We ran PET-OMAD-S (machine-learned potential) on NaInBi in P1 and found that its lowest zone-center optical phonon frequency (negative if imaginary) is 40.63 cm^-1.

When SrV2O4 in Cmcm is calculated with DFT (PBEsol), the mass density is 5.529 g cm⁻³, the ⟨dNN⟩ is 2.033 angstrom, the lattice constant a is 3.095 angstrom, the cell length b is 9.755 angstrom, the lattice parameter c is 10.09 angstrom and the average distance from the Sr site to its 6 nearest neighbors is 2.476 angstrom.